Simulation summary

## As vacancy near the heterointerface of Al0.25Ga0.75As grown pseudomorphically on GaAs(001), 5.0 Å into the Al0.25Ga0.75As from interface 1, at a site bonded to 1 Al + 3 Ga, Fermi level at the VBM of GaAs, against grey As
r²SCAN results
remark: one site in one model; the defect moves or rebonds away from this site; not converged with the cell's size; not checked against measurements
defect formation energy in charge state -3: 5.77 eV

## cyclo[CCCH2CCHCHCHCH] adsorbed on the mixed Al/Cu termination of θ-CuAl2(101)
RPBE//rev-vdW-DF2 results
remark: the same calculation in rev-vdW-DF2 missed its lab check
formation energy (reference species: CH4(g), H2(g)): 12.57 eV